We ran rMS-RPBEl on the (11-20) surface of Sn2Ge3Se2Te3 [No. 160] (6.3-Å-thick slab) and found that its EA is 4.08 eV.
When the (100) surface of SrIn2I4 [No. 12] (12.2-Å-thick slab) is calculated with r2SCAN, the EA is 3.10 eV.
We ran r²SCAN+D4 on the (110) surface of La2Si2O7 [No. 12] (11.4-Å-thick slab) and found that its EA is 0.99 eV.
When a (001)-oriented slab of Ca2CdO3 (~10 Å thick ({110} of the parent cubic lattice)) is calculated with r2SCAN, the EA is 1.60 eV.
We ran N12 on the (100) surface of BeHg3S4 [I-42m] (8.4 Å film) and found that its EA is 5.04 eV.
When the (001) surface of Sr2La2O5 [No. 64] (13.6-Å-thick slab) is calculated with PBEsol, the EA is 1.30 eV.
When a sheet of AlPSiS is calculated with HSE06 (remark: doubtful), the EA is 4.16 eV.
When the (11-20) surface of KCaBiI6 [No. 149] (3.9-Å-thick slab) is calculated with PBEsol, the EA is 4.10 eV.
When the (110) surface of Ba4P2O [Cmce] (16.2 Å film) is calculated with PBEsol, the EA is 1.51 eV.
When the (100) surface of Cs2CuAuCl6 [I4/mmm] (7.1 Å film) is calculated with PBEsol, the EA is 4.98 eV.
We ran PBEsol+D3 on the (110) surface of cubic Cs2NaAlF6 [Fm-3m] (12.1 Å film) and found that its EA is 1.12 eV.
We ran HSE06 on the (100) surface of CdTe [No. 62] (14.1-Å-thick slab) and found that its EA is 4.71 eV. As measured, CdTe (zinc blende, F-43m) has an electron affinity of 4.28 eV (300 K).
We ran PBEsol on the (100) surface of Cu2InAlS2Se2 [No. 5] (13.8-Å-thick slab) and found that its EA is 3.95 eV.
We ran TASK on the (111) surface of Li2PtH6 [No. 225] (3.8-Å-thick slab) and found that its EA is 1.59 eV.
We ran PBEsol on the (100) surface of CuHg2BS4 [I-4] (13.6 Å film) and found that its EA is 5.20 eV.
When the (11-20) surface of CaSnO3 [No. 148] (8.3-Å-thick slab) is calculated with HSE06, the EA is 3.49 eV.